Computed values

* Ba7MnFe6F34 [C2/m]: r2SCAN+U mean atoms-in-molecules (AIM) charge on Ba 1.76 e, mean atoms-in-molecules (AIM) charge on Mn 1.67 e, mean atoms-in-molecules (AIM) charge on Fe 2.13 e, mean atoms-in-molecules (AIM) charge on F -0.79 e
* Ag5SnSe5 [C2/m]: r2SCAN occupied Se 4p band centre relative to EF -3.24 eV
* C16H13BrO4 [P-1]: r2SCAN+rVV10 mean atoms-in-molecules (AIM) charge on C 0.23 e, mean atoms-in-molecules (AIM) charge on H 0.08 e, mean atoms-in-molecules (AIM) charge on O -1.18 e, mean atoms-in-molecules (AIM) charge on Br -0.06 e
* C11H7ClFN3O [Cc]: r2SCAN+rVV10 calculated band gap 2.51 eV
* Ta2NbB2 [P4/mbm]: r2SCAN reflectivity (450 nm) 51 %, reflectivity (550 nm) 51 %, reflectivity (633 nm) 54 %, reflectivity (650 nm) 54 %
* YPt2GeSi [P4/nmm]: r2SCAN unscreened Drude plasma energy 4.91 eV, minimum Drude plasma frequency over polarization directions 4.05 eV, energy of the lowest-lying plasmon 18.11 eV, negative of the ratio of the real to the imaginary part of the permittivity at 633 nm 0.15, αs (opaque sample) 45 %, luminous transmittance T_lum for a 10 nm thin film 40 %
* Mg2PdAg [P4/mmm]: r2SCAN electric field gradient (EFG) Vzz at magnesium nuclei 0.02 ×10²¹ V/m², electric field gradient (EFG) Vzz at palladium nuclei 2.14 ×10²¹ V/m², Pd quadrupolar asymmetry parameter ηQ 0.00, abs(CQ) for Pd 34.1 MHz, highest Pd NQR frequency 10.2 MHz, electric field gradient (EFG) Vzz at silver nuclei -0.44 ×10²¹ V/m²
* Sr2Au3GaSn4 [P-4m2]: r2SCAN abs(CQ) for Ga 25.3 MHz, highest Ga NQR frequency 12.7 MHz